GaCl3 adsorbed on bare Ir(111), coverage 0.98 per nm², intact; r2SCAN+rVV10 (remark: at best metastable, as a reacted form is lower in r2SCAN+rVV10); shortest bond from adsorbate Cl to surface Ir: 2.43 Å; shortest bond from adsorbate Ga to surface Ir: 2.41 Å; largest change in Ga–Cl bond distance upon adsorption: 0.270 Å